First-principles data

Crystal & Case & Theory & Remark & Dissociation constant (pKa, 25 °C) \\
\hline
ionization equilibrium C$_{3}$H$_{4}$O$_{4}$ ⇌ H⁺ + C$_{3}$H$_{3}$O$_{4}$⁻ (aqueous) & ligand, in any protonation state: malonate & ωB97M-V/SMD//B3LYP-D4 with 12 explicit outer waters plus a DLPNO-CCSD(T) correction found without them & the method's mean absolute error on like measurements is 1.0 log units; a structure keeps a stray imaginary mode & 2.9 \\
ionization equilibrium C$_{4}$H$_{4}$O$_{4}$ ⇌ H⁺ + C$_{4}$H$_{3}$O$_{4}$⁻ (aqueous) & ligand, in any protonation state: maleate & r²SCAN-D4/SMD//B3LYP-D4 with 12 explicit outer waters & the method's mean absolute error on like measurements is 2.0 log units & 1.0 \\